DFT results

Formula	Symmetry	System	Theory	Result
tetragonal LaAgO	#129	-	DFT-PBEsol	B0 67 GPa
Fe4Pt	I4/m	(110) surface, 9.2 Å film	r²SCAN+rVV10	magnetization M 2.51 Bohr magnetons per atom